Simulation summary

α-quartz SiO2(10-10) with 7.6 vicinal silanols per nm², etch step (*O)3SiF + HF(g) + HF(g) → (*O)2SiF2 + *OH + HF(g) (HF breaking the Si-O back bond, with a second HF as the proton's relay), simulation cell of 1.31 nm² by HSE06-D3(BJ)//r2SCAN+rVV10 with a CCSD(T) cluster correction (remark: not checked against measurements; a better way to the gas may need less; the reference surface relaxed to a lower form) → E_des of the gaseous product 0.22 eV
amorphous InGaZnO4 with an OH coverage of 6.9 nm⁻², etch step *Zn + *OH + HF(g) → *Zn-F + H2O(g) (HF turning OH into H2O, with its F going to Zn), surface area of 1.16 nm² per cell by RPBE//r2SCAN+rVV10 (remark: not checked against measurements; a better way to the gas may need less; one patch of a glass that a learned potential made; the surface is metastable, as it has a lower form) → energy change on desorption of the gaseous product 0.94 eV
β-Si3N4(0001) with 6.0 NH2 and 6.0 NH per nm², reaction N-H* + Co(iPr-amd)2 → N-Co(iPr-amd)* + HiPr-amd (first ligand exchange; iPr-amd = N,N'-diisopropylacetamidinato), 1.50 nm² cell by HSE06-D3(BJ)//r2SCAN+rVV10 (remark: not checked against measurements) → ΔE_des of the gaseous product 0.98 eV
uncovered monoclinic WO3 (001), etch step *W + *OH + HBr(g) → *W-Br + H2O(g) (HBr turning OH into H2O; once the site has reacted with 1 HBr), surface area of 1.08 nm² per cell by RPBE//r2SCAN+rVV10 (remark: not checked against measurements; a better way to the gas may need less) → energy change on desorption of the gaseous product 0.30 eV